Computed values

- tetragonal La4Pd2HfTe8 (I-4): r2SCAN+rVV10 magnetic moment per atom 0.00 μ_B/atom
- tetragonal YNi4As2 (P42/mnm): r2SCAN magnetic moment per atom 0.00 μ_B/atom